DFT results

| compound | space group | method | width of hyperbolic range [eV] | mean interband ε2 from 800 to 2500 nm |
|---|---|---|---|---|
| Mg3RuGa2 | Immm | DFT-r2SCAN | 0.00 | 28 |
| La2Rh4AlSi3 | P-4m2 | DFT-r2SCAN | 0.00 | 40 |
| Zr6Ti12O | R-3m | DFT-r2SCAN | 0.00 | 47 |
| MgAl2 | P63/mmc | DFT-r2SCAN | 0.00 | 107 |
| Cu2ZnSi | R-3m | DFT-r2SCAN | 0.00 | 57 |
| Ag2SnBi | Pbcm | r2SCAN+rVV10 | 0.00 | 63 |
| ordered CoGa0.5Al0.5 | P4/mmm | DFT-r2SCAN | 0.00 | 21 |
| Sc4AsS2 | Cmcm | DFT-r2SCAN | 0.00 | 31 |